First-principles data

Within HISS, an O vacancy near the interface of SiO2 on the polar faces of 4H-SiC (2.6 Å into the amorphous SiO2 from interface 1, the Si face, (0001), of 4H-SiC against SiO2, at a site bonded to 2 Si) (remark: one site in one model; a metastable level in HSE06; the carrier is trapped on other atoms nearby; not converged with the cell's size; the same calculation in HSE06 missed its lab check) is found to have a Fermi level above the 4H-SiC VBM at which charge states +2 and +1 have equal formation energy of 1.38 eV.